Calculations on Ru: the Ru(0001) surface with 2 O and 1 H added, structure 2858a2 with PBEsol yield an energy from the start of -0.36 eV.

With PBEsol, we obtain for Si: silicon with 4 O added and 1 Si removed, structure 87968f an energy from the start of -1.60 eV.

Calculations on MgO: MgO with 1 B and 2 H added, and 1 Mg removed, in charge state +1, structure 5042a4 with PBEsol yield an energy from the start of -3.44 eV.

With DFT-r2SCAN, we obtain for HfO2: the (−111) surface of monoclinic HfO2 with 1 Cl, 1 O and 3 H added, structure 30ae34 an energy from the start of 0.10 eV.

Calculations on SiO2: α-quartz with 1 N and 2 Si added, and 1 O removed, in charge state −1, structure cc70b4 with DFT-r2SCAN yield an energy from the start of -6.96 eV.

Calculations on Al2O3: α-Al2O3 with 1 C and 1 N added, and 1 Al and 2 O removed, structure 7372c2 with PBEsol yield an energy from the start of 0.23 eV.

With PBEsol, we obtain for Ge: germanium with 4 O and 1 Sn added, and 1 Ge removed, structure 93d648 an energy from the start of -1.56 eV.

Calculations on TiN: the TiN(001) surface with 1 N, 1 Si and 1 Ti added, structure 6b4c2a with PBEsol yield an energy from the start of 0.26 eV.

With PBEsol, we obtain for SiC: 4H-SiC with 2 Al and 3 C added, and 2 Si removed, in charge state −1, structure b40487 an energy from the start of -8.06 eV.

With DFT-r2SCAN, we obtain for GaN: GaN with 1 C, 1 Mg and 1 H added, and 1 Ga and 1 N removed, in charge state −1, structure 73acf5 an energy from the start of -1.77 eV.

With DFT-r2SCAN, we obtain for MoSe2: monolayer MoSe2 with 3 H added and 2 Se removed, structure cd0c8e an energy from the start of -0.06 eV.